Computed values

We ran PET-OMAD-S (machine-learned potential) on VGaC₂ (space group P6₃mc) and found that its volume is 11.8 Å^3/atom. We ran SevenNet-l3i5 (machine-learned potential) on CoNaOTe (space group #160) (remark: without LO-TO splitting) and found that its highest-frequency Γ mode without LO–TO splitting is 338 cm⁻¹.